Simulation summary

Crystal; Case; Functional; Remark; Result
amorphous TiO2 surface bearing 4.1 OH groups per nm²; "reaction O-H* + Ru(tmm)(CO)3 → O-Ru(CO)3(tmm·H)* (Ru(tmm)(CO)3 = tricarbonyl(trimethylenemethane)ruthenium) at a full inhibitor layer of aniline (bound by aniline + OH* → C6H6N* + H2O; 2.7 per nm²), 1.46 nm² periodic slab model"; HSE06-D3(BJ)//r²SCAN+rVV10; "not checked against measurements; one patch of a glass that a learned potential made; other bonds change too"; energy change of reaction from isolated reactants to adsorbed products -1.30 eV
non-crystalline ZrSiO4; reaction Zr-O + H2O → Zr-OH + H-O of one molecule with one Zr-O bond, bond selected as typical, Zr–O distance 2.12 Å, first shell of 7 O for the attacked Zr and 3 Zr for the leaving O, Zr–O–Zr angles involving the bond 109°, 132°; rev-vdW-DF2 on r²SCAN+rVV10 geometries; "the same calculation in r2SCAN+rVV10 missed its lab check on reaction energies; a learned potential made the glass; other bonds change too; the search is unsure in glasses with a metal; the attacked bond doesn't fully break; includes a lasting rearrangement of the glass"; overall reaction energy from the free gas molecule and guest-free glass to the product (negative if downhill) 0.22 eV
amorphous Ta2O5 surface bearing 4.7 OH groups per nm²; reaction O-H* + Ru(C6H6)(chd) → O-Ru(chd)(C6H6·H)* (Ru(C6H6)(chd) = (benzene)(1,3-cyclohexadiene)ruthenium), 1.27 nm² periodic slab model; r²SCAN+rVV10; "not checked against measurements; one patch of a glass that a learned potential made; the slab has a lower form"; adsorbed-product state energy with respect to the isolated reactants (with annealing of the surface) -0.58 eV
ZrO2(-111) (monoclinic, fluorinated surface, 18.0 F/nm²); ligand transfer F* + GaCl3 → Cl* + GaFCl2, which hands Cl to a top Zr atom (originally bonded to 5 F and 3 O), in-plane supercell area: 1.33 nm2; HSE06-D3(BJ)//r²SCAN+rVV10; "not checked against measurements; other bonds change too; the starting site has a lower form; the surface is metastable, as it has a lower form"; "ΔE_rxn (separated reactants → separated products) 0.70 eV; energy of reaction from the isolated reactants to the adsorbed products, without desorption -0.68 eV; energy of the desorbed gaseous product relative to its adsorbed state 1.39 eV"
the reaction SiCl* + H* → HCl* + Si* on Mo(321); -; optB88-vdW//rev-vdW-DF2; not checked against measurements; reaction energy relative to isolated adsorbed species, without coadsorbate interactions 1.42 eV
amorphous HfO2 surface bearing 6.7 OH groups per nm²; "reaction [C4H4N]* + HfCp(NMe2)3 → NMe2* + [C4H4N]Hf(C5H5)(NMe2)2 (HfCp(NMe2)3 = (cyclopentadienyl)tris(dimethylamido)hafnium) at a full inhibitor layer of pyrrole (bound by pyrrole + OH* → C4H4N* + H2O; 3.3 per nm²), less one molecule per cell,, 1.19 nm² periodic slab model"; rev-vdW-DF2//r²SCAN+rVV10; "not checked against measurements; one patch of a glass that a learned potential made"; "energy change of reaction from isolated reactants to adsorbed products -1.07 eV; ΔE_rxn (separated reactants → separated products) -0.08 eV"
splitting of adsorbed Ta(NH)F4 into adsorbed TaNF4 and one hydrogen adatom on the nitrogen-terminated (10-11) plane of epsilon-phase TaN; -; optB88-vdW//rev-vdW-DF2; this method puts whole depositions too far uphill; reaction energy relative to isolated adsorbed species, without coadsorbate interactions -0.94 eV
W(110) (clean surface); "reaction MoCl5 → MoCl4* + Cl* at a full inhibitor layer of benzotriazole (bound by benzotriazole → C6H5N3*; 2.0 per nm²), 1.48 nm² periodic slab model"; optB88-vdW//r²SCAN+rVV10; "not checked against measurements; the inhibitors move aside, over an unknown barrier"; energy change of reaction from isolated reactants to adsorbed products -5.05 eV
Ni–F bond cleavage NiF* → Ni* + F* on the Ni/Si-terminated (111) face of NiSi; -; optB88-vdW//rev-vdW-DF2; "this method puts whole depositions too far uphill; a bond is so stretched that an adsorbate may be little more than its pieces"; reaction energy relative to isolated adsorbed species, without coadsorbate interactions -0.98 eV
SiClI3* → SiClI2* + I* on the Si-terminated tetragonal MoSi2(112) surface; -; RPBE//rev-vdW-DF2; "not checked against measurements; an adsorbate has partly split"; reaction energy relative to isolated adsorbed species, without coadsorbate interactions -0.41 eV
the reaction Al(C2H5)* + H* → Al* + C2H6* on Al-terminated Al3Ta(110); -; RPBE//rev-vdW-DF2; this method puts whole depositions too far uphill; reaction energy relative to isolated adsorbed species, without coadsorbate interactions -0.81 eV
amorphous carbon-doped silicon oxide (SiCOH) with a methyl/Si molar ratio of unity (represented by Si22C22O33H66); reaction Si-CH3 + H2O → Si-OH + CH4 of one molecule with one Si-CH3 bond, single site chosen for a low-energy transition state: bond length 1.84 Å, Si under attack with 3 O and 1 C neighbors, departing C with 3 H and 1 Si neighbors and angles to the bond of 111°, 111° and 112°; r²SCAN+rVV10; "this method missed its lab check on reaction energies; the glass is a bond-switching model"; reaction energy E_rxn (w.r.t. the isolated molecule and bare glass, by-product outgassed, negative if downhill) -1.28 eV
amorphous Al2O3 with 7.2 OH per nm²; "reaction [C2H3O2]* + MoOF4 → F* + [C2H3O2]MoOF3* at a full inhibitor layer of acetic acid (bound by AcOH + OH* → C2H3O2* + H2O; 5.4 per nm²), less one molecule per cell,, 1.11 nm² cell"; optB88-vdW//r²SCAN+rVV10; "not checked against measurements; in the adsorbed product the ligand only bridges to the surface; one patch of a glass that a learned potential made; the reference layer relaxed to a lower form; the slab has a lower form"; energy change of reaction from isolated reactants to adsorbed products -0.81 eV
bare TiN(100); "reaction AlMe3 → C3H8Al* + H* (by C-H scission, on the surface's metal atoms; AlMe3 = trimethylaluminium), 1.16 nm² cell"; RPBE//r²SCAN+rVV10; not checked against measurements; energy change of reaction from isolated reactants to adsorbed products 0.89 eV
the reaction cyclo[C(CH2CH3)CH2CH2CH2CHCH]* → cyclo[C(CH2CH3)CH2CH2CHCHCH]* + H* on Ru(0001); -; r²SCAN+rVV10//rev-vdW-DF2; not checked against measurements; reaction energy relative to isolated adsorbed species, without coadsorbate interactions -0.33 eV
amorphous HfAl2O5; reaction Al-O + H2O → Al-OH + H-O of one molecule with one Al-O bond, mean over 3 typical bonds; r²SCAN on r²SCAN+rVV10 geometries; "the same calculation in r2SCAN+rVV10 missed its lab check on reaction energies; a learned potential made the glass; the search is unsure in glasses with a metal; many such bonds gave no path; at some sites the attacked bond doesn't fully break; at some sites it includes a lasting rearrangement of the glass"; overall reaction energy from the free gas molecule and guest-free glass to the product (negative if downhill) 0.66 eV